First-principles data

When CaMgTi$_2$P$_4$ (calcium magnesium titanium phosphide) [P4/mmm] is calculated with PBE, the a-axis length is 5.255 Å, the c is 5.219 Å, the ρ is 3.272 g cm⁻³ and the average distance from each atom to its closest neighbor is 2.610 Å. We ran GFN1-xTB (tight binding) on Ge3Si [R3m] (+2.4% biaxial strain in the (11-20) plane) and found that its cell volume per atom is 24.5 A^3/atom. We ran r²SCAN on ordered ZnS$_{0.8}$Se$_{0.2}$ [I-4m2] (+1.2% biaxial strain parallel to (001)) and found that its a-axis length is 3.897 Å, its c is 26.79 Å, its ρ is 4.361 g cm⁻³, its average distance from each atom to its closest neighbor is 2.356 Å, its shortest Se–neighbor distance in the first coordination shell is 2.432 Å and its longest Se bond length in the first coordination shell is 2.432 Å. We ran r²SCAN on RuNiGe2 [Pmn21] (-3% biaxial strain in the (010) plane) and found that its cell volume per atom is 13.7 A^3/atom. When CdAs2O6 [P-31m] (+3% biaxial strain in the (0001) plane) is calculated with PBE, the direction-averaged optical dielectric constant is 4.455 and the orientationally averaged refractive index in the long-wavelength limit is 2.111. We ran HSE06@PBE on In2Al2GaP5 [C2] (on the lattice of In2Al2GaAs5) and found that its theoretical band-gap energy is 1.79 eV. We ran PBE+D3(BJ) on PbSi3C4 [Pmm2] and found that its ΔH$_f$ is 0.27 eV per atom. When LiAg2 [P-3m1] is calculated with optB88-vdW, the elastic stiffness c13 is 31.98 GPa, the elastic stiffness c33 is 97.00 GPa, the elastic stiffness c44 is 16.70 GPa, the ν$_{VRH}$ is 0.344, the longitudinal wave velocity of the polycrystalline aggregate is 3.499 km s⁻¹ and the v$_t$ (polycrystal) is 1.708 km s⁻¹.